Calculated properties

| crystal | case | functional | remark | minimum E_seg with respect to an equivalent bulk TiSi2 site (negative if bound) [eV] |
|---|---|---|---|---|
| Mn substitutionals on Ti sites at the (131) TB in C54 TiSi2 | 1.37 solute atoms nm⁻², cell setting with a shortest and c longest | PBEsol | not checked against measurements | -0.33 |